First-principles data

ordered In₀.₇₅Al₀.₂₅N (Cm, monoclinic), (001)-plane biaxial strain: +0.75% by RPBE => volume 15.2 Å³/atom
HfTa₂NbC₄ (I4/mmm, tetragonal), +2.25% (110) biaxial strain, out-of-plane dimension fixed by PBEsol => mean distance to the nearest neighbour 2.265 Å, shortest distance from C to its first shell of neighbours 2.265 Å, longest distance from C to its first shell of neighbours 2.293 Å
MoCrB₈ (C2/m, monoclinic) by PET-OMat-S (machine-learned potential) => shear modulus (Hill average) 230.1 GPa, Young's modulus (Hill average) 531.4 GPa
O3-NaCrO2 (R-3m) by r2SCAN (remark: not the ground state) => volume 10.2 Å³/atom
TaW₃CN₃ (Cm, monoclinic) by PET-OMAD-S (machine-learned potential) => formation energy -0.17 eV/atom
PtReS₃Se (P3m1, trigonal) by PBE (remark: doubtful: it includes the strain energy of another functional's geometry) => formation energy -0.05 eV/atom
Pt5HgP (P4/mmm), +3.6% biaxial strain in the (001) plane by SevenNet-l3i5 (machine-learned potential) => volume 16.8 Å³/atom
BaZrPb₂Se₇ (Imma, orthorhombic) by LDA (remark: doubtful: the gap is so narrow that the bands may be crossed or inverted) => theoretical smallest direct gap 0.123 eV
tetragonal Tl₂Ba₂CuO₆, (100)-plane biaxial strain: +1.5% by PBE => largest spin moment on one atom 0.043 μB, energy relative to the unstrained cell 2.308 meV/atom
Hf3NbO8 (I-42m), -1.5% uniaxial strain along [001] by PBEsol (remark: doubtful: the average over energy may be far from the value at the Fermi level itself, and can even change the other way) => density of states within about 0.4 eV of the Fermi level 0.338 states/eV per atom
Cs3BrI2 (I4/mmm), -0.75% biaxial strain in the (001) plane by PBEsol (remark: without LO-TO splitting) => highest zone-center phonon frequency 75 cm-1
RuIrCo₂ (C2/m, monoclinic) by LDA => net magnetic moment 0.62 μB/atom